## Ca23CuSn4O32 (Amm2), (011) surface
r2SCAN meta-GGA results
surface energy: 0.76 J/m2

## W2Si (Fddd), (131) slab
DFT (PBEsol) results
surface energy: 3.01 J/m2

## InAlBi2 (I-42d), (211) surface
r²SCAN+rVV10 results
surface energy: 0.55 J/m2

## MoSi (P4/nmm), (103) slab
DFT (PBEsol) results
surface energy: 2.75 J/m2